DFT results

| compound | symmetry | theory | remark | formation energy per atom [eV/atom] |
|---|---|---|---|---|
| TaYS4 | P2/m, #10 | r²SCAN+D3(BJ) | - | -1.6 |
| Fe5Co4Pd | P4/mmm | MACE-MPA-0 (machine-learned potential) | - | 0.0 |
| SnLa2Br2 | R-3m, #166 | TPSS | doubtful: it includes the strain energy of another functional's geometry | -1.5 |
| Al3RhCu2 | P4/mmm, #123 | PET-OMAD-S (machine-learned potential) | - | -0.5 |